magnesium orthovanadate (Mg3V2O8) (R-3m, rhombohedral), S atom occupying an O lattice site (S_{O}) (3-fold site), 1 in 32 by hybrid DFT (HSE06) => a-axis lattice constant 6.044 Å, lattice constant c 13.77 Å, mean shortest interatomic distance from the doping site 2.080 Å, relative variation of the volume per atom 2.155 %
Ba3YHf2O9 (P-3m1, trigonal) by DFT (r2SCAN) => a-axis lattice constant 6.017 Å, lattice constant c 7.386 Å
zinc metagermanate ilmenite, Ta atom occupying a Zn lattice site (Ta_{Zn}), 25% Ta by DFT (r2SCAN) => a-axis lattice constant 5.200 Å, lattice constant c 13.92 Å, average distance from the dopant site to its 3 nearest neighbors 1.862 Å, relative variation of the volume per atom 10.17 %
Co4PtNi3 (Pmma, orthorhombic) by DFT (r2SCAN) => a-axis lattice constant 8.189 Å, lattice constant b 5.000 Å, lattice constant c 4.443 Å
Hf2Pt3Pd3 (P63/mmc, hexagonal) by DFT (r2SCAN) => a-axis lattice constant 5.637 Å, lattice constant c 9.238 Å
LaRuGe3 (I4mm, tetragonal) by DFT (r2SCAN) => a-axis lattice constant 4.435 Å, lattice constant c 10.14 Å, crystal density 7.621 g/cm³, average nearest-neighbor distance 2.569 Å, closest atom–atom distance 2.372 Å
Cu2ZnGaTe4 (I-42m, tetragonal), Fe atom occupying a Zn lattice site (Fe_{Zn}), 1 in 4 by DFT (r2SCAN) => a-axis lattice constant 5.965 Å, lattice constant c 12.12 Å, average distance from the dopant site to its 4 nearest neighbors 2.602 Å, relative variation of the volume per atom -0.058 %
dimanganese boride (Mn2B) (I4/mcm, tetragonal), Mg atom occupying a Mn lattice site (Mg_{Mn}), 1 in 16 by DFT (r2SCAN) (remark: doubtful) => a-axis lattice constant 5.129 Å, lattice constant c 4.246 Å, average distance from the dopant site to its 15 nearest neighbors 2.547 Å, relative variation of the volume per atom 8.831 %
PbSi8C (Cm, monoclinic) by DFT (PBEsol) (remark: doubtful: the cell's symmetry or starting geometry may have kept it from a lower structure) => a-axis lattice constant 6.521 Å, lattice constant b 3.765 Å, lattice constant c 16.00 Å, average nearest-neighbor distance 2.252 Å
In6NPAs4 (C2, monoclinic) by DFT (r2SCAN) => a-axis lattice constant 5.897 Å, lattice constant b 17.53 Å, lattice constant c 5.899 Å
calcium metavanadate (CaV2O6) (C2/m, monoclinic), Cr atom occupying a vanadium lattice site (Cr_{V}), 16.7% Cr by DFT (r2SCAN) => a-axis lattice constant 10.18 Å, lattice constant b 3.652 Å, lattice constant c 7.063 Å, average distance from the dopant site to its 5 nearest neighbors 1.796 Å, relative variation of the volume per atom 0.002 %
stannite Cu2HgSiTe4 (I-42m, tetragonal), Ru atom occupying a Si lattice site (Ru_{Si}), 1 in 5 by hybrid DFT (HSE06) => a-axis lattice constant 6.156 Å, lattice constant c 11.87 Å, average distance from the dopant site to its 4 nearest neighbors 2.524 Å, relative variation of the volume per atom -0.303 %
CsCl-type TiRu, Y atom occupying a Ti lattice site (Y_{Ti}), 1 in 16 by DFT (r2SCAN) => a-axis lattice constant 3.088 Å, average distance from the dopant site to its 8 nearest neighbors 2.763 Å, relative variation of the volume per atom 2.089 %
Rb2Mo3As3 (P-6m2, hexagonal), Cs atom occupying a Rb lattice site (Cs_{Rb}) (site 1 of 2), 1 in 8 by DFT (r2SCAN) => a-axis lattice constant 10.54 Å, lattice constant c 4.448 Å, average distance from the dopant site to its 6 nearest neighbors 3.763 Å, relative variation of the volume per atom 0.852 %
VW2TaS8 (P3m1, trigonal) by rVV10 => a-axis lattice constant 3.253 Å, lattice constant c 24.62 Å
Ca2LaAl9 (C2/m, monoclinic) by DFT (r2SCAN) => a-axis lattice constant 9.775 Å, lattice constant b 5.644 Å, lattice constant c 9.483 Å